* ordered ZnSe0.25S0.75 in P-43m, No. 215, Ge replacing Zn (GeZn), ordered phase of the alloy: r²SCAN with HSE06 band edges (remark: a charge may not be stable) zero-phonon energy for electron capture at a centre of charge +1 1.61 eV, Franck–Condon shift for electron capture at charge +1 0.55 eV, average phonon energy for electron capture in charge state +1 32 meV, lower bound on the Huang–Rhys factor S for electron capture in charge state +1 17.2, classical barrier height E_b for radiationless electron capture at defect charge +1 0.50 eV, spectral width of the emission at T = 300 K (e⁻ capture, initial q = +1) 0.42 eV
* Si dangling bond with mixed Ge/O/Si backbonding near the interface of a HfO2/SiO2 stack on Si0.5Ge0.5(001) pseudomorphic to Si, 0.4 Å into the Si0.5Ge0.5 from interface 4, the lower (001) face of Si0.5Ge0.5 against SiO2, total charge 0, reaction: Si-H + H′2 → Si-H′ + HH′: RPBE (remark: one path at one site in one model; the products have a lower arrangement; the same calculation in HSE06 missed its lab check) energy of the final configuration relative to an isolated uncharged passivated centre and one H2 molecule in vacuum 0.80 eV
* elementary step SiClF3* + * → SiClF2* + F* on Mo5Si3(110) with Si termination: harmonic transition-state theory on r²SCAN+rVV10//rev-vdW-DF2 (remark: the same calculation in rev-vdW-DF2 missed its lab check on barriers; DFT didn't follow the whole path) log10 k_fwd (s⁻¹) at 200 °C 3.1, log10 k_fwd (s⁻¹) at 300 °C 4.6, log10 k_fwd (s⁻¹) at 400 °C 5.7, log₁₀(k_−1/s⁻¹), reverse step, per site with θ = 1 for each reacting adsorbate, T = 300 °C 1.0, log10 of the reactive sticking coefficient at 300 °C -8.7
* regular Hf-O bond near the interface of monoclinic HfO2(001) on amorphous SiO2, 0.1 Å into the monoclinic HfO2 from interface 2, total charge 0, reaction: among the atoms of Hf-O + H2, a step that breaks Si-O and H-H and forms Si-H, Si-O and O-H: r²SCAN+rVV10 (remark: one path at one site in one model; not checked against measurements) E_IS relative to neutral site + H2(g) -0.09 eV, E_FS relative to neutral site + H2(g) 1.31 eV
* a 6-atom In cluster on bare β-Si3N4(0001), lowest flat-lying form: r²SCAN+rVV10 (remark: the surface is metastable, as it has a lower form) shortest In-In distance in the cluster 2.87 Å, shortest bond length to surface N 2.21 Å, Q_Bader of the cluster 3.40 e, μ_spin(cluster), Hirshfeld 0.0 Bohr magnetons, cluster–support adhesion energy, E_adh (gas-phase cluster fixed in the adsorbed geometry as reference, positive for binding) 15.03 eV
* non-crystalline In-Zn oxide of metal composition In:Zn = 1:3, Zn atom (neighbours O at 1.94, 1.97 and 2.20 Å; H at 1.61 Å; nearest metal Zn at 2.76 Å; 1.61 Å from the defect) at interstitial H (charge -1; as H on metal; nearest metals Zn at 1.6 Å, In at 1.9 Å, Zn at 2.7 Å, Zn at 3.0 Å and Zn at 3.1 Å): LAK on r²SCAN geometries (remark: such values missed their lab check; a learned potential made the glass; usually not the lowest form at this charge) ⁶⁷Zn quadrupole coupling C_Q (eQV_zz/h) 28.3 MHz, η_Q 0.29
* reaction 3 HfCpCl3(g) + 5 NH3(g) → Hf3N4(s) + 3 CpH(g) + 3/2 H2(g) + 1/2 N2(g) + 9 HCl(g): optB88-vdW//rev-vdW-DF2 (remark: this method missed its lab check, putting depositions too far uphill) reaction energy from total electronic energies 9.01 eV, free energy of reaction, ΔG_r, at 200 °C and a partial pressure of 1 bar for each gas 4.39 eV, free energy of reaction, ΔG_r, at 300 °C and a partial pressure of 1 bar for each gas 3.72 eV, free energy of reaction, ΔG_r, at 400 °C and a partial pressure of 1 bar for each gas 3.04 eV
* Si–C bond cleavage in the SiC or SiCO cluster model SiF3-CH2Si(OH)3 by F⁻ in aqueous solution, 3 additional explicit H₂O, etchant at 1 mol L⁻¹, associative reaction path: ωB97M-V/SMD//B3LYP-D4 (remark: this method missed its lab check) Gibbs energy change ΔG for forming the prereaction complex from the separated reactants at 25 °C 15.6 kJ mol⁻¹, activation free energy ΔG‡ from the isolated reactants to TS1 at 25 °C (H transfer with formation of the Si-O bond) 36.3 kJ mol⁻¹, relative Gibbs energy of intermediate 1 (adduct, 25 °C, separated reactants = 0) 9.8 kJ mol⁻¹, ΔG(isolated reactants → TS2) at 25 °C (Si-F formation and 3 H transfers in TS2) 56.7 kJ mol⁻¹, free energy of intermediate 2 (an adduct) with respect to the isolated reactants at 25 °C 6.4 kJ mol⁻¹, free-energy level of the third transition state relative to the separated reactants, Si-C bond scission with H transfer, 25 °C 99.8 kJ mol⁻¹
* aqueous acid–base equilibrium [TeF(OH)3(H2O)] ⇌ [TeOF(OH)2]⁻ + H⁺ + H2O: ωB97M-V/SMD//B3LYP-D4 with no outer waters and a literature proton hydration energy (remark: this method missed its lab check; the method's mean absolute error on like measurements is 4.1 log units) negative base-10 logarithm of the acid dissociation constant at 25 °C 4.9, standard Gibbs free energy of reaction at 25 °C 28.2 kJ mol⁻¹
* Ga2O3 (amorphous), O atom (bonded to 3 Ga; 2.32 Å from the defect) at an O vacancy holding one H (charge -1; as H on metal; the missing O was bonded to 3 Ga; nearest metals Ga at 1.7 Å, Ga at 1.7 Å, Ga at 2.0 Å, Ga at 3.3 Å and Ga at 3.3 Å): r²SCAN (remark: such values missed their lab check; a learned potential made the glass; metals trap two of the electrons) C_Q(¹⁷O) 6.46 MHz, η_Q 0.76
* In-Ga-Zn oxide (amorphous, 4:1:1 metal atomic ratio), In atom (bonded to 6 O; 3.92 Å from the defect) at an O vacancy (charge 0; the missing O was bonded to 2 In, 1 Ga and 1 Zn; nearest metals Zn at 1.7 Å, Ga at 2.0 Å, In at 2.4 Å, In at 2.6 Å and Ga at 3.2 Å): HSE06 on r²SCAN geometries (remark: such values missed their lab check, which had only other elements; a learned potential made the glass) indium-115 quadrupolar coupling C_Q 143 MHz
* Zr(OH)F3 + H2O → Zr(OH)2F2 + HF (gas-phase protonolysis): transition-state theory with Eckart tunneling on PBE0-D3(BJ)//ωB97X-D3(BJ) (remark: the same calculation in ωB97M-V missed its lab check on rates) log10 of the high-pressure-limit rate constant (cm³ molecule⁻¹ s⁻¹) at 100 °C -15.7, log10 of the high-pressure-limit rate constant (cm³ molecule⁻¹ s⁻¹) at 200 °C -14.5, log10 of the high-pressure-limit rate constant (cm³ molecule⁻¹ s⁻¹) at 300 °C -14.0, log10 of the high-pressure-limit rate constant (cm³ molecule⁻¹ s⁻¹) at 400 °C -13.7
* hydroxylated In2O3 (bixbyite) (111), 3.4 bridging OH/nm^2, reaction O-H* + In(EtCp) → O-In* + EtCpH (first ligand exchange), slab model with a 1.78 nm² lateral cell: r²SCAN+rVV10 (remark: not checked against measurements) energy of the separated products relative to the separated reactants 0.27 eV, energy of the separated products relative to the separated reactants, at the best site found -0.19 eV, reaction energy ΔE, separated reactants → adsorbed products (before desorption) -0.45 eV, desorption energy of the gaseous product 0.72 eV
* single O atom inserted into amorphous Cu50Ta50, averaged over supercells, half-occupancy condition for the most stable site with an ideal triplet O2 gas: PBEsol on rescaled r²SCAN geometries (remark: not checked against measurements; the glass itself settled at a site, which makes this unsure; a most stable site has a host atom moved to another place, and a lower one may have been missed; a learned potential made the glass) lg(p_gas/bar) at 25 °C -127.6, lg(p_gas/bar) at 100 °C -100.1, lg(p_gas/bar) at 400 °C -51.3
* cubic Y2O3, Zn replacing Y (ZnY), Y site with O coordination number 6 and average bond distance 2.28 Å, supercell moment 1 μB for charge 0, 0 μB for charge -1: HSE06 (remark: the same atoms are lower as another defect; the carrier changes its orbital on the way; such barriers missed their lab check, and real ones can be far lower) classical barrier to electron trapping by the defect in charge state 0, from configuration-coordinate curves 2.25 eV
* zinc-blende CdS in F-43m, interstitial Li: HSE06 + a hydrogenic model with r²SCAN's band mass (remark: a lower state may be missing; this method missed its lab check) (0/+1) CTL above the VBM 2.08 eV, (0/+1) CTL below the CBM 0.03 eV [measured: CdS (P63mc): defect level below the conduction band = 28.6 meV (for Li, donor, interstitial)]
* clean GaN(10-10), band of the Mo-O stretch of O bonded to Ga and Mo (one mode per cell) at the reacting site after the step MoO2Cl2 → MoO2Cl* + Cl*, computational cell 1.0 nm² in area: r²SCAN+rVV10 (remark: the product may have lower forms) wave number (harmonic) 805 cm^-1
* H3PO4-mediated Ge–Si bond hydrolysis in GeH3–SiH3 (SiGe cluster model) in water, 3 extra explicit H2O, [etchant] = 1 M, direct route, no adduct: ωB97M-V/C-PCM//B3LYP-D4 (remark: this method missed its lab check) Gibbs energy change ΔG for forming the prereaction complex from the separated reactants at 25 °C 39.1 kJ mol⁻¹, ΔG(TS) vs. isolated reactants at 25 °C (Ge–O formation, Ge–Si scission, 2 H transfers) 203.8 kJ mol⁻¹, ΔG_PC relative to isolated reactants (T = 25 °C) 35.5 kJ mol⁻¹
* O-site vacancy in 5:1 In:Ge amorphous oxide (cation atomic ratio), E_F at the CBM, referenced to ½O2: HISS (remark: a learned potential made the glass; not checked against measurements; some of its traps are shallow in r2SCAN, and may ionise in a larger cell; at some sites another trap is over 1 eV lower) standard deviation of the formation energy over sites, charge state 0 0.46 eV
* interstitial H near the interface of SiO2 on relaxed Si0.25Ge0.75(001), z = 8.7 Å into Si0.25Ge0.75 from interface 1, at charge +1 1 Ge and 1 Si neighbours, at charge -1 1 Si neighbours: r²SCAN (remark: one site in one model; a metastable level in HSE06; its depth differs with its charge; the same calculation in HSE06 missed its lab check) thermodynamic charge transition level ε(+1/0) referenced to the Si0.25Ge0.75 valence band maximum 0.39 eV, thermodynamic charge transition level ε(0/-1) referenced to the Si0.25Ge0.75 valence band maximum 0.09 eV
* one C atom on free-standing pristine monolayer h-BN: r²SCAN+rVV10 (remark: barely checked against measurements; a lower state that displaces an atom of the sheet isn't counted) adsorption energy at the most favorable site (isolated-atom reference, positive if exothermic) 1.06 eV
* gaseous cod, name: 1,5-cyclooctadiene: G0W0@ωB97X-D3(BJ)//ωB97X-D3(BJ) electron binding energy of occupied level 7, numbered downward from the highest with degenerate levels taken together 13.9 eV, electron binding energy of occupied level 8, numbered downward from the highest with degenerate levels taken together 14.4 eV, electron binding energy of occupied level 9, numbered downward from the highest with degenerate levels taken together 15.0 eV, electron binding energy of occupied level 10, numbered downward from the highest with degenerate levels taken together 15.4 eV, electron binding energy of occupied level 11, numbered downward from the highest with degenerate levels taken together 16.3 eV, electron binding energy of occupied level 12, numbered downward from the highest with degenerate levels taken together 17.4 eV
* gas-phase dissociative electron attachment e⁻ + NiMe2(tmeda) → NiMe2⁻ + tmeda, tmeda: tetramethylethylenediamine: ωB97M-V//ωB97X-D3(BJ) (remark: not checked against measurements) thermodynamic threshold (T = 0 K) 0.13 eV
* GaP:Se (F-43m, N_Se = 3.9×10²⁰ cm⁻³, 1.56% of P sites), neutral dopants on a regular lattice, r2SCAN cell of the dopant-free crystal, SOC off: r²SCAN (remark: the same calculation in HSE06 missed its lab check; the sampled k-points may miss some valleys) E_F − E_V 1.975 eV, optical effective mass of the conduction electrons 0.394 m₀, bare plasma frequency ω_p 1.16 eV